Simulation summary

Within DFT (r2SCAN), SrRuP [P4/nmm, No. 129] is found to have an e-ph resistivity at 300 K (I ∥ ab) of 27.27 μΩ-cm, a ρc (phonon-limited, 300 K) of 60.86 μΩ-cm, a dimensionless electron–phonon coupling λel-ph of 0.244 and an electronic mean free path ℓ at 300 K of 10.63 nm.
When Zn (P63/mmc) is measured, the resistivity is 5.9 μΩ cm (hexagonal, single crystal, in the basal plane, 298 K), the resistivity is 6.05 μΩ cm (single crystal, along c, at normal temperature) and the electron–phonon coupling constant is 0.37. hexagonal close-packed Zn (started as hcp) was studied in DFT (PBEsol), where its e-ph resistivity at 300 K (I ∥ ab) equals 5.296 μΩ-cm, its ρc (phonon-limited, 300 K) equals 5.924 μΩ-cm, its dimensionless electron–phonon coupling λel-ph equals 0.409 and its electronic mean free path ℓ at 300 K equals 17.96 nm.
Within DFT (r2SCAN), CaTiNbIr2 [I-4m2, No. 119] is found to have an e-ph resistivity at 300 K (I ∥ ab) of 26.03 μΩ-cm, a ρc (phonon-limited, 300 K) of 25.09 μΩ-cm, a dimensionless electron–phonon coupling λel-ph of 0.246 and an electronic mean free path ℓ at 300 K of 7.641 nm.
Within DFT (r2SCAN), TiAlSb [P4/nmm, No. 129] (on the lattice of TiGaSb) is found to have an e-ph resistivity at 300 K (I ∥ ab) of 41.64 μΩ-cm, a ρc (phonon-limited, 300 K) of 94.09 μΩ-cm, a dimensionless electron–phonon coupling λel-ph of 0.937 and an electronic mean free path ℓ at 300 K of 2.619 nm.
LaScNi4In2 [P-6m2] was studied in DFT (r2SCAN), where its e-ph resistivity at 300 K (I ∥ ab) equals 21.39 μΩ-cm, its ρc (phonon-limited, 300 K) equals 50.16 μΩ-cm, its dimensionless electron–phonon coupling λel-ph equals 0.372 and its electronic mean free path ℓ at 300 K equals 5.492 nm.
Ti5WSb2 [P-4m2, No. 115] was studied in DFT (PBEsol) (remark: doubtful), where its e-ph resistivity at 300 K (I ∥ ab) equals 118.0 μΩ-cm, its ρc (phonon-limited, 300 K) equals 166.6 μΩ-cm, its dimensionless electron–phonon coupling λel-ph equals 1.319 and its electronic mean free path ℓ at 300 K equals 0.863 nm.
Within DFT (r2SCAN), CaLaZn2As2 [P-3m1] is found to have an e-ph resistivity at 300 K (I ∥ ab) of 90.17 μΩ-cm, a ρc (phonon-limited, 300 K) of 114.0 μΩ-cm, a dimensionless electron–phonon coupling λel-ph of 0.748 and an electronic mean free path ℓ at 300 K of 2.457 nm.
Within DFT (r2SCAN), Ba2PdCuSb2 [P-6m2, No. 187] (remark: doubtful) is found to have an e-ph resistivity at 300 K (I ∥ ab) of 17.93 μΩ-cm and a dimensionless electron–phonon coupling λel-ph of 0.231.
Within DFT (r2SCAN), ThCr2Si2-type ScCo2Si2 is found to have an e-ph resistivity at 300 K (I ∥ ab) of 18.92 μΩ-cm, a ρc (phonon-limited, 300 K) of 9.098 μΩ-cm, a dimensionless electron–phonon coupling λel-ph of 0.201 and an electronic mean free path ℓ at 300 K of 11.03 nm.
BaSi2 [I4_1/amd, No. 141] was studied in DFT (r2SCAN), where its e-ph resistivity at 300 K (I ∥ ab) equals 57.29 μΩ-cm, its ρc (phonon-limited, 300 K) equals 96.09 μΩ-cm, its dimensionless electron–phonon coupling λel-ph equals 0.501 and its electronic mean free path ℓ at 300 K equals 4.983 nm.
LuRuIn5 [P4/mmm] (on the lattice of LaRuIn5) was studied in DFT (r2SCAN), where its e-ph resistivity at 300 K (I ∥ ab) equals 26.36 μΩ-cm, its ρc (phonon-limited, 300 K) equals 30.01 μΩ-cm, its dimensionless electron–phonon coupling λel-ph equals 0.403 and its electronic mean free path ℓ at 300 K equals 6.947 nm.
Within DFT (r2SCAN), YAuInGa4 [P4/mmm, No. 123] is found to have an e-ph resistivity at 300 K (I ∥ ab) of 19.20 μΩ-cm, a ρc (phonon-limited, 300 K) of 42.17 μΩ-cm, a dimensionless electron–phonon coupling λel-ph of 0.690 and an electronic mean free path ℓ at 300 K of 5.802 nm.
Within DFT (r2SCAN), LaScSe2 [R-3m, No. 166] (on the lattice of YScSe2) is found to have an e-ph resistivity at 300 K (I ∥ ab) of 22.60 μΩ-cm, a ρc (phonon-limited, 300 K) of 20.19 μΩ-cm, a dimensionless electron–phonon coupling λel-ph of 0.452 and an electronic mean free path ℓ at 300 K of 5.646 nm.
AuAg2Zn [I4/mmm, No. 139] was studied in DFT (r2SCAN), where its e-ph resistivity at 300 K (I ∥ ab) equals 5.684 μΩ-cm, its ρc (phonon-limited, 300 K) equals 5.564 μΩ-cm, its dimensionless electron–phonon coupling λel-ph equals 0.358 and its electronic mean free path ℓ at 300 K equals 16.09 nm.
Within DFT (r2SCAN), LaGa3Al2 [P-3m1, No. 164] is found to have an e-ph resistivity at 300 K (I ∥ ab) of 13.37 μΩ-cm, a ρc (phonon-limited, 300 K) of 46.40 μΩ-cm, a dimensionless electron–phonon coupling λel-ph of 0.418 and an electronic mean free path ℓ at 300 K of 10.38 nm.
Within DFT (r2SCAN), Zr5TiSi4 [P4/m, No. 83] is found to have an e-ph resistivity at 300 K (I ∥ ab) of 41.64 μΩ-cm, a ρc (phonon-limited, 300 K) of 35.05 μΩ-cm, a dimensionless electron–phonon coupling λel-ph of 0.367 and an electronic mean free path ℓ at 300 K of 4.253 nm.
Within DFT (PBEsol), Nb3Mo3Al2 [R32, No. 155] (remark: doubtful) is found to have an e-ph resistivity at 300 K (I ∥ ab) of 102.0 μΩ-cm, a ρc (phonon-limited, 300 K) of 104.0 μΩ-cm, a dimensionless electron–phonon coupling λel-ph of 0.829 and an electronic mean free path ℓ at 300 K of 1.480 nm.
Ni3In2Au [P6/mmm, No. 191] was studied in DFT (r2SCAN), where its e-ph resistivity at 300 K (I ∥ ab) equals 15.73 μΩ-cm, its ρc (phonon-limited, 300 K) equals 9.923 μΩ-cm, its dimensionless electron–phonon coupling λel-ph equals 0.319 and its electronic mean free path ℓ at 300 K equals 8.528 nm.
Within DFT (PBEsol), TiNbCoAl5 [P4/mmm, No. 123] is found to have an e-ph resistivity at 300 K (I ∥ ab) of 47.31 μΩ-cm, a ρc (phonon-limited, 300 K) of 44.14 μΩ-cm, a dimensionless electron–phonon coupling λel-ph of 0.430 and an electronic mean free path ℓ at 300 K of 4.825 nm.
Within DFT (r2SCAN), PdAl2 [P-62m] is found to have an e-ph resistivity at 300 K (I ∥ ab) of 21.05 μΩ-cm, a ρc (phonon-limited, 300 K) of 24.98 μΩ-cm, a dimensionless electron–phonon coupling λel-ph of 0.511 and an electronic mean free path ℓ at 300 K of 8.716 nm.
Within DFT (r2SCAN), NbZrCN [R3m, No. 160] is found to have an e-ph resistivity at 300 K (I ∥ ab) of 28.34 μΩ-cm, a ρc (phonon-limited, 300 K) of 45.34 μΩ-cm, a dimensionless electron–phonon coupling λel-ph of 0.940 and an electronic mean free path ℓ at 300 K of 3.081 nm.
Within DFT (r2SCAN), Ta2SiB [P6_3/mmc, No. 194] (on the lattice of Ta2GaB) is found to have an e-ph resistivity at 300 K (I ∥ ab) of 13.87 μΩ-cm, a ρc (phonon-limited, 300 K) of 18.73 μΩ-cm, a dimensionless electron–phonon coupling λel-ph of 0.362 and an electronic mean free path ℓ at 300 K of 9.623 nm.
Within DFT (r2SCAN), Ti3MoCu2 [P-3m1, No. 164] is found to have an e-ph resistivity at 300 K (I ∥ ab) of 43.32 μΩ-cm, a ρc (phonon-limited, 300 K) of 44.61 μΩ-cm, a dimensionless electron–phonon coupling λel-ph of 0.525 and an electronic mean free path ℓ at 300 K of 2.548 nm.
Zr3In2Ga [P4/mmm, No. 123] was studied in DFT (r2SCAN), where its e-ph resistivity at 300 K (I ∥ ab) equals 13.84 μΩ-cm, its ρc (phonon-limited, 300 K) equals 56.49 μΩ-cm, its dimensionless electron–phonon coupling λel-ph equals 0.340 and its electronic mean free path ℓ at 300 K equals 7.710 nm.